Simulation summary

BiInS (C2/m, monoclinic), hole transport; HSE06 + SOC; Seebeck coefficient at 600 K and a carrier concentration of 1e+18 cm⁻³: 346 μV K⁻¹; Seebeck coefficient at 600 K and a carrier concentration of 1e+19 cm⁻³: 358 μV K⁻¹; Seebeck coefficient at 600 K and a carrier concentration of 1e+20 cm⁻³: 175 μV K⁻¹; Seebeck coefficient at 600 K and a carrier concentration of 1e+21 cm⁻³: 32 μV K⁻¹
Ca2MgBiN (P4/mmm, tetragonal), n-type conduction; r²SCAN + SOC (remark: The undoped crystal's own electrons and holes change the coefficient by 10 μV/K or more up to 10¹⁹ per cm³ at 300 K, up to 10¹⁹ at 600 K and up to 10²⁰ at 900 K, and the second set's often at heavier doping and lower temperature too. Those values, of which some even have their sign reversed, hang on the overlap, and on giving electrons and holes the same relaxation time. r2SCAN can close a real gap. HSE06 gives these bands no gap); Seebeck coefficient at 600 K and a carrier concentration of 1e+18 cm⁻³: 9 μV K⁻¹; Seebeck coefficient at 600 K and a carrier concentration of 1e+19 cm⁻³: -3 μV K⁻¹; Seebeck coefficient at 600 K and a carrier concentration of 1e+20 cm⁻³: -64 μV K⁻¹
CaCdSn (P-62m), electrons; HSE06 + SOC; Seebeck coefficient at 600 K and a carrier concentration of 1e+18 cm⁻³: -90 μV K⁻¹; Seebeck coefficient at 600 K and a carrier concentration of 1e+19 cm⁻³: -92 μV K⁻¹; Seebeck coefficient at 600 K and a carrier concentration of 1e+20 cm⁻³: -98 μV K⁻¹; Seebeck coefficient at 600 K and a carrier concentration of 1e+21 cm⁻³: -59 μV K⁻¹
CuMg14AlO16 (Pmmm, orthorhombic), n-type conduction; r²SCAN + SOC; Seebeck coefficient at 600 K and a carrier concentration of 1e+18 cm⁻³: -459 μV K⁻¹; Seebeck coefficient at 600 K and a carrier concentration of 1e+19 cm⁻³: -265 μV K⁻¹; Seebeck coefficient at 600 K and a carrier concentration of 1e+20 cm⁻³: -100 μV K⁻¹
Cd5(BO3)3F (Cm, monoclinic), n-type conduction; r²SCAN + SOC; Seebeck coefficient at 600 K and a carrier concentration of 1e+18 cm⁻³: -462 μV K⁻¹; Seebeck coefficient at 600 K and a carrier concentration of 1e+19 cm⁻³: -268 μV K⁻¹; Seebeck coefficient at 600 K and a carrier concentration of 1e+20 cm⁻³: -102 μV K⁻¹
cesium hexafluoroplatinate(IV) (P-3m1, trigonal), hole transport; HSE06 + SOC (remark: The holes are so heavy that they may hop rather than move in bands, which the calculation assumes); Seebeck coefficient at 600 K and a carrier concentration of 1e+18 cm⁻³: 805 μV K⁻¹; Seebeck coefficient at 600 K and a carrier concentration of 1e+19 cm⁻³: 607 μV K⁻¹; Seebeck coefficient at 600 K and a carrier concentration of 1e+20 cm⁻³: 408 μV K⁻¹; Seebeck coefficient at 600 K and a carrier concentration of 1e+21 cm⁻³: 203 μV K⁻¹
tetragonal ruthenium sesquisilicide, n-type conduction; r²SCAN + SOC (remark: The undoped crystal's own electrons and holes change the coefficient by 10 μV/K or more up to 10¹⁸ per cm³ at 600 K and up to 10¹⁹ at 900 K, and the second set's often at heavier doping and lower temperature too. Those values, of which some even have their sign reversed, hang on the gap, and on giving electrons and holes the same relaxation time. HSE06 gives these bands a gap of 0.87 eV); Seebeck coefficient at 600 K and a carrier concentration of 1e+18 cm⁻³: -272 μV K⁻¹; Seebeck coefficient at 600 K and a carrier concentration of 1e+19 cm⁻³: -462 μV K⁻¹; Seebeck coefficient at 600 K and a carrier concentration of 1e+20 cm⁻³: -277 μV K⁻¹; Seebeck coefficient at 600 K and a carrier concentration of 1e+21 cm⁻³: -114 μV K⁻¹
SrVO2(PO4) (P2_1/c, monoclinic), n-type conduction; r²SCAN + SOC (remark: The electrons are so heavy that they may hop rather than move in bands, which the calculation assumes); Seebeck coefficient at 600 K and a carrier concentration of 1e+18 cm⁻³: -780 μV K⁻¹; Seebeck coefficient at 600 K and a carrier concentration of 1e+19 cm⁻³: -582 μV K⁻¹; Seebeck coefficient at 600 K and a carrier concentration of 1e+20 cm⁻³: -383 μV K⁻¹; Seebeck coefficient at 600 K and a carrier concentration of 1e+21 cm⁻³: -183 μV K⁻¹
SrCaZnSb2 (Cmc2_1, orthorhombic), n-type conduction; r²SCAN + SOC (remark: The undoped crystal's own electrons and holes change the coefficient by 10 μV/K or more up to 10¹⁹ per cm³ at 600 K and up to 10¹⁹ at 900 K, and the second set's often at heavier doping and lower temperature too. Those values hang on the gap, and on giving electrons and holes the same relaxation time. r2SCAN usually makes a gap too narrow. HSE06 gives these bands a gap of 0.42 eV); Seebeck coefficient at 600 K and a carrier concentration of 1e+18 cm⁻³: -154 μV K⁻¹; Seebeck coefficient at 600 K and a carrier concentration of 1e+19 cm⁻³: -266 μV K⁻¹; Seebeck coefficient at 600 K and a carrier concentration of 1e+20 cm⁻³: -111 μV K⁻¹
La3TiAs5 (P6_3/mcm, hexagonal), hole transport; HSE06 + SOC; Seebeck coefficient at 600 K and a carrier concentration of 1e+18 cm⁻³: 18 μV K⁻¹; Seebeck coefficient at 600 K and a carrier concentration of 1e+19 cm⁻³: 18 μV K⁻¹; Seebeck coefficient at 600 K and a carrier concentration of 1e+20 cm⁻³: 18 μV K⁻¹; Seebeck coefficient at 600 K and a carrier concentration of 1e+21 cm⁻³: 13 μV K⁻¹
1T-PtS2 (P-3m1), holes; r²SCAN + SOC (remark: The undoped crystal's own electrons and holes change the coefficient by 10 μV/K or more up to 10¹⁸ per cm³ at 600 K and up to 10¹⁹ at 900 K, and the second set's often at heavier doping and lower temperature too. Those values, of which some even have their sign reversed, hang on the gap, and on giving electrons and holes the same relaxation time. r2SCAN usually makes a gap too narrow. HSE06 gives these bands a gap of 1.30 eV); Seebeck coefficient at 600 K and a carrier concentration of 1e+18 cm⁻³: 698 μV K⁻¹; Seebeck coefficient at 600 K and a carrier concentration of 1e+19 cm⁻³: 518 μV K⁻¹; Seebeck coefficient at 600 K and a carrier concentration of 1e+20 cm⁻³: 320 μV K⁻¹; Seebeck coefficient at 600 K and a carrier concentration of 1e+21 cm⁻³: 137 μV K⁻¹
SrHgO2 (R-3m, rhombohedral), n-type conduction; HSE06 + SOC; Seebeck coefficient at 600 K and a carrier concentration of 1e+18 cm⁻³: -706 μV K⁻¹; Seebeck coefficient at 600 K and a carrier concentration of 1e+19 cm⁻³: -508 μV K⁻¹; Seebeck coefficient at 600 K and a carrier concentration of 1e+20 cm⁻³: -313 μV K⁻¹; Seebeck coefficient at 600 K and a carrier concentration of 1e+21 cm⁻³: -136 μV K⁻¹
RbAu(SO4)2 (P-1, triclinic), hole transport; r²SCAN + SOC; Seebeck coefficient at 600 K and a carrier concentration of 1e+18 cm⁻³: 746 μV K⁻¹; Seebeck coefficient at 600 K and a carrier concentration of 1e+19 cm⁻³: 548 μV K⁻¹; Seebeck coefficient at 600 K and a carrier concentration of 1e+20 cm⁻³: 350 μV K⁻¹; Seebeck coefficient at 600 K and a carrier concentration of 1e+21 cm⁻³: 154 μV K⁻¹
magnesium tetraphosphide (P2_1/c, monoclinic), n-type conduction; r²SCAN + SOC (remark: The undoped crystal's own electrons and holes change the coefficient by 10 μV/K or more up to 10¹⁸ per cm³ at 900 K, and the second set's often at heavier doping and lower temperature too. Those values hang on the gap, and on giving electrons and holes the same relaxation time. r2SCAN usually makes a gap too narrow. HSE06 gives these bands a gap of 1.20 eV); Seebeck coefficient at 600 K and a carrier concentration of 1e+18 cm⁻³: -569 μV K⁻¹; Seebeck coefficient at 600 K and a carrier concentration of 1e+19 cm⁻³: -374 μV K⁻¹; Seebeck coefficient at 600 K and a carrier concentration of 1e+20 cm⁻³: -188 μV K⁻¹; Seebeck coefficient at 600 K and a carrier concentration of 1e+21 cm⁻³: -48 μV K⁻¹
Ca2Sb (I4/mmm, tetragonal), n-type conduction; r²SCAN + SOC (remark: The undoped crystal's own electrons and holes change the coefficient by 10 μV/K or more up to 10¹⁹ per cm³ at 300 K, up to 10²⁰ at 600 K and up to 10²⁰ at 900 K, and the second set's often at heavier doping and lower temperature too. Those values hang on the gap, and on giving electrons and holes the same relaxation time. r2SCAN usually makes a gap too narrow. HSE06 gives these bands a gap of 0.43 eV); Seebeck coefficient at 600 K and a carrier concentration of 1e+18 cm⁻³: -74 μV K⁻¹; Seebeck coefficient at 600 K and a carrier concentration of 1e+19 cm⁻³: -79 μV K⁻¹; Seebeck coefficient at 600 K and a carrier concentration of 1e+20 cm⁻³: -114 μV K⁻¹; Seebeck coefficient at 600 K and a carrier concentration of 1e+21 cm⁻³: -55 μV K⁻¹
ScGa7N8 (Cm, monoclinic), n-type conduction; r²SCAN + SOC; Seebeck coefficient at 600 K and a carrier concentration of 1e+18 cm⁻³: -383 μV K⁻¹; Seebeck coefficient at 600 K and a carrier concentration of 1e+19 cm⁻³: -195 μV K⁻¹; Seebeck coefficient at 600 K and a carrier concentration of 1e+20 cm⁻³: -62 μV K⁻¹